Computed values

PET-OMAD-S+D3(BJ) (machine-learned potential) gives the (11-20) KScSeTe surface (R3m) (4.1-Å-thick slab) a surface energy of 0.56 J/m2.